Simulation summary

When PtCu3Ag2 [P-3m1] is calculated with EAM (force field) (remark: without LO-TO splitting), the top zone-centre optical mode is 221 cm^-1.
When Pt₃K₂Te₄ [Fmmm] is calculated with PET-MAD-S 1.6 (machine-learned potential), the formation energy per atom is -0.66 eV atom⁻¹.
We ran HSE06 on Ga2AlSbAs2 [C222] and found that its DOS within ~0.4 eV of E_F is 0.290 states/eV per atom.
When PdTi₃ [Cmcm] is calculated with r2SCAN+SOC, the formation energy per atom is -0.28 eV atom⁻¹.
When AlBN₂ [Pm] (+0.75% biaxial strain in the (100) plane) is calculated with HSE06, the computed band gap E_g is 2.63 eV.
When BiSb₃STe₅ [Pm] (+2.4% uniaxial strain along [001], other dimensions held) is calculated with rVV10, the E(ε) − E(0) is 2.220 meV/atom and the uniaxial normal stress (compression negative) is 0.824 GPa.
We ran r2SCAN+D3(BJ) on K₄H₃F [I4/mmm] (at 6 GPa) and found that its V/N is 16.9 Å3/atom.
When In₃O₂ [R-3m] is calculated with HSE06, the V/N is 19.0 Å3/atom.